a-SiO$_{2}$ with a surface OH coverage of 4.1 per nm², MoOF4 adsorbed on a full inhibitor layer of acetic acid (bound by AcOH + OH* → C2H3O2* + H2O; 3.4 per nm²), less one molecule per cell,, cell footprint 1.45 nm² by r²SCAN+rVV10 (remark: not checked against measurements; one patch of a glass that a learned potential made; the slab has a lower form) → energy of molecular adsorption, with negative values meaning bound -1.09 eV
bare Ru(0001) surface, bis(cyclopentadienyl)nickel adsorbed, cell footprint 1.01 nm² by optB88-vdW//r²SCAN+rVV10 (remark: not checked against measurements; crowded by its periodic images; the adsorbed molecule has a nearly broken bond) → energy of molecular adsorption, with negative values meaning bound -3.54 eV